Simulation summary

the gas-phase reaction AsH3 + HF → AsH2F + H2 was studied in ωB97M-V//PBE0-D3(BJ), where its enthalpy change of the reaction at 298 K equals 21.4 kJ/mol, its Gibbs energy change on reaction at 298 K and 1 bar equals 24 kJ/mol, its Gibbs energy change on reaction at 500 K and 1 bar equals 26 kJ/mol and its Gibbs energy change on reaction at 700 K and 1 bar equals 27 kJ/mol.
the gas-phase reaction WF4 + SiH4 → WHF3 + SiH3F was studied in ωB97M(2)//PBE0-D3(BJ) (remark: not checked against measurements), where its enthalpy change of the reaction at 298 K equals 12.6 kJ/mol.
the gas-phase reaction Al(CH3CH(CH3)O)(CH3)2 + Si(OH)3(Si(OH)3) → Al(Si(OH)3)(CH3)2 + Si(OH)3(OCH(CH3)2) (second reactant: a molecular model of an oxygen vacancy, which is an Si-Si bond; surface modeled: silica) was studied in PW6B95-D3(BJ)//ωB97X-D3(BJ) (remark: not checked against measurements; the pair has a much lower bound form, so the molecule may stay on the site instead), where its ΔH of reaction at 298 K equals 22.0 kJ/mol.
Within r2SCAN-D4//PBE0-D3(BJ), the gas-phase reaction CH3CH(CH3)NHCCH → CH3CHCH3 + CHCNH (remark: not checked against measurements) is found to have a molar reaction enthalpy at 298 K of 234.5 kJ/mol.